Computed values

Compound & Space group & Theory & Calculated lowest direct bandgap [eV] \\
\hline
Tl$_2$PbTeBr$_2$ & I4/mmm, #139 & DFT-HSE06 & 1.80 \\
Na$_2$CaCdSb$_2$ & Pmc2$_1$, #26 & DFT-HSE06 & 0.98 \\
Pb$_2$YRuO$_6$ & C2/m, #12 & DFT-r2SCAN & 0.99 \\
Rb2MoS3 & Cmcm & DFT-HSE06 & 1.27 \\